Ag2CdHg3Al2S8 in C2 by r2SCAN -> average electron effective mass 0.17 m_e
ordered Al$_{0.5}$Ga$_{0.5}$SiO$_3$ in P31m by LAK -> average electron effective mass 1.06 m_e
PtTl$_2$Cl$_4$Br$_2$ in I4/mmm by PBEsol -> average electron effective mass 0.50 m_e
TeSeO$_4$ in Pmc2$_1$ by LDA -> average electron effective mass 0.85 m_e
CdK$_2$SbH in P2$_1$/m by PBEsol -> average electron effective mass 0.28 m_e
GaAgMg$_2$Se$_3$S in Cm by PBEsol -> average electron effective mass 0.15 m_e
Cd$_4$BeSSe$_4$ in R3m by r2SCAN+D3(BJ) -> average electron effective mass 0.13 m_e
SrCa$_2$Te$_3$ (strontium calcium telluride) in P$\bar{3}$m1 by GAM -> average electron effective mass 0.37 m_e
SrCa$_2$N$_2$ (strontium calcium nitride) in P$\bar{3}$m1 by r2SCAN -> average electron effective mass 0.28 m_e
Na2CdSiSe4 in I-42m by PBEsol -> average electron effective mass 0.19 m_e
Mg$_5$SrSeS$_5$ in P1 by HSE06 -> average electron effective mass 0.42 m_e
Al$_4$Zr$_3$O$_{12}$ (aluminum zirconium oxide) in R$\bar{3}$ by r2SCAN -> average electron effective mass 1.48 m_e
LaH$_2$I in P$\bar{3}$m1, two-dimensional (2D) nanosheet, 1-layer-thick film by N12-SX -> average electron effective mass 0.98 m_e
Hf$_3$SnO$_8$ (hafnium tin oxide) in P2 by OFR2 -> average electron effective mass 1.08 m_e
Ba4SbBiO in I4mm by r2SCAN+D4 -> average electron effective mass 0.23 m_e
RhAsP in P2$_1$/c by SCAN+rVV10 (remark: doubtful) -> average electron effective mass 1.72 m_e